Computed values

mTASK gives IrPtCo$_{8}$ [P3m1, trigonal] a mean density of states in a window of roughly ±0.2 eV centred on E$_{F}$ of 0.684 states/eV per atom, a spin polarization near E$_{F}$ of -56.04 % and a highest spin moment of any atom of 2.043 μ_B.